Computed values

GdMg2Ag intermetallic [Fm-3m] | DFT (r2SCAN) | ΔEf: -0.07 eV atom⁻¹
ZrNi5Zn7 intermetallic [Imm2] | DFT (r2SCAN) | ΔEf: -0.26 eV atom⁻¹
U3Pt3Sn4 intermetallic [I-43d] | DFT (r2SCAN) | ΔEf: -0.68 eV atom⁻¹
Au2Zn [P63/mmc] | DFT (r2SCAN) | ΔEf: -0.16 eV atom⁻¹
CrMnCo2 intermetallic [P4/mmm] | DFT (r2SCAN) | ΔEf: 0.06 eV atom⁻¹
Tl8NpSe6 [R-3] | r2SCAN+rVV10 | ΔEf: -0.67 eV atom⁻¹
Co8Al [I4/mmm] | DFT (r2SCAN) | ΔEf: -0.07 eV atom⁻¹
NaLiGe2F6 [C2/c] | DFT (r2SCAN) | ΔEf: -2.55 eV atom⁻¹